## wurtz-stannite Ag2CdSnS4, at 300 K
r2SCAN+rVV10 results
frequency below which phonons contribute 50% of κL in 100 nm grains: 37 1/cm
frequency below which phonons contribute 90% of κL in 100 nm grains: 114 1/cm

## ThOTe (P4/nmm, no. 129), at 600 K
r2SCAN+rVV10 results
frequency below which phonons contribute 50% of κL in 100 nm grains: 78 1/cm
frequency below which phonons contribute 90% of κL in 100 nm grains: 300 1/cm

## W3MoSe6S2 (P3m1), at 600 K
r2SCAN+rVV10 results
frequency below which phonons contribute 50% of κL in 100 nm grains: 90 1/cm
frequency below which phonons contribute 90% of κL in 100 nm grains: 135 1/cm

## t-AlF3, at 600 K
DFT (r2SCAN) results
frequency below which phonons contribute 50% of κL in 100 nm grains: 112 1/cm
frequency below which phonons contribute 90% of κL in 100 nm grains: 453 1/cm